Calculated properties

PBE0-D3(BJ) predicts that gaseous [GaCl2(SMe)]2 has a R(Ga-Cl), central atom-ligand of 2.139 Å, a R(Ga-S), central atom-ligand of 2.348 Å, an IAO atomic charge at the Ga centre of 0.61 e, a Bader charge of the central Ga atom of 1.51 e and a M···M distance (M = central atom) of 3.147 Å.
rev-vdW-DF2 predicts that the band of the N-H stretch of hydrogen-bonded NH2 bonded to Si (one mode per cell) at the reacting site after the step N-H* + Hf(NEtMe)4 → N-Hf(NEtMe)3* + HNEtMe on NH2/NH-terminated β-Si3N4(0001) (6.0 NH2 nm⁻², 6.0 NH nm⁻²) (1.5 nm² cell) (remark: not checked against measurements; the product may have lower forms) has an infrared intensity per cell for polarization perpendicular to the surface of 80 km/mol.
rev-vdW-DF2//r2SCAN+rVV10 predicts that the reaction MoO2Cl2 → MoO2Cl* + Cl* (opening one of the surface's Si-Si bonds) on Si(100)-(2×1), with one H on each dimer atom (1.18 nm² cell) (remark: r2SCAN+rVV10 missed its lab check on barriers; a lower path may exist; a lower, reacted state exists; a spin crossing wasn't calculated; other bonds change too) has a ΔE‡ (from the adsorbed state) of 1.18 eV.
LAK on r2SCAN geometries gives an O atom (neighbours Ga at 1.90 Å (which has 3 O), Zn at 2.03 Å (4 O), In at 2.18 Å (6 O), In at 2.64 Å (6 O); 2.86 Å from the defect) at an O vacancy (charge +1; the missing O was bonded to 1 Ga and 2 Zn; nearest metals Ga at 1.7 Å, Zn at 2.1 Å, Zn at 2.4 Å, Ga at 3.2 Å and Ga at 3.4 Å) in amorphous form of InGaZnO4 (remark: a learned potential made the glass; it may ionize in a larger cell; this form is never the stable one in HSE06) a s-projected atomic spin population (PAW sphere) of 0.010 electrons and an atomic p spin population (PAW sphere) of 0.047 electrons.
ωB97X-D3(BJ) gives the transition state of the gas-phase ligand exchange Rh(CH2CHCH2)3 + AlI3 → Rh(CH2CHCH2)2I + Al(CH2CHCH2)I2 (singlet path, step 1 of 2) a r(Al–C) for the bond made in the reaction of 2.06 Å and an Al-C Mayer bond order (bond formed by the reaction) of 0.79.
r2SCAN+rVV10 gives a free-standing (111) slab of polar orthorhombic (Pca21) ZrO2 with 5 cation layers (polar axis c, with 2 H2O taken up on each face and 1 × (H⁺ taken off on the positive face and H⁺ added on the negative face) per 46 Å² cell) (remark: not checked against measurements) a surface energy per unit area (mean of both faces, relative to the crystal and free H2O at 0 K) of 0.4 J/m^2, a formation energy relative to monoclinic P21/c bulk and gas-phase H2O at 0 K of 158.4 meV per cation, an energy of the parent bulk crystal relative to the bulk monoclinic (P21/c) phase of 34.8 meV per cation and a total adsorption energy E_ads of H2O per cell, referenced to the clean film (negative = exothermic) of -6.603 eV.
RPBE//rev-vdW-DF2 gives CpH adsorbed on Al/Co-terminated CoAl(110) (remark: the same calculation in rev-vdW-DF2 missed its lab check) an E_ads (negative if bound) of -0.71 eV and a formation energy with CH4(g) and H2(g) as reference states of 5.79 eV.
r2SCAN+rVV10//rev-vdW-DF2 gives HN(CH3)2* on Ir(111) (remark: the same calculation in rev-vdW-DF2 missed its lab check on binding energies) a ΔG_ads (harmonic approximation, 200 °C, 10 Pa) of -0.46 eV, a ΔG_ads (harmonic approximation, 300 °C, 10 Pa) of -0.20 eV and a ΔG_ads (harmonic approximation, 400 °C, 10 Pa) of 0.06 eV.
RPBE predicts that manganese at the coincidence interface joining Ru(0001) to β-Si3N4(0001) (one solute atom per 1.58 nm², matched at 25:3 surface cells, rotated by 30°, Si3N4 strained by 2.6% and 2.6%) (remark: not checked against measurements; an idealized interface, with no sites tried inside the Si3N4) has a lowest segregation energy, referenced to a substitutional site in bulk Ru (negative values favour segregation) of -0.54 eV.
DFT (r2SCAN) predicts that an N dangling bond (backed by three Si) near the interface of Si3N4 on Si(111) (5.1 Å into the amorphous Si3N4 from interface 1, Fermi level at the VBM of Si, against H2 molecules) (remark: one site in one model; not checked against measurements) has a formation energy in charge state -1, referenced to the H-passivated site of 0.84 eV.
optB88-vdW//rev-vdW-DF2 predicts that the reaction SiH2Cl2* → SiHCl2* + H* on Si-terminated C54-TiSi2(111) (remark: the same calculation in rev-vdW-DF2 missed its lab check; no saddle, as the path falls straight to the products; the top lies below the separated reactants or products) has an E_a along the proposed path (from the adsorbed reactant) of -0.08 eV and an apparent barrier along the proposed path, referenced to the gas-phase reactant of -0.50 eV.
DFT (r2SCAN) gives Al1 Mg3 Pt2 (Fd-3m, #227) an a of 11.811 Å. When Al1 Mg3 Pt2 (Fd-3m) is measured, a = 11.802 Å (ordered NiTi2 type).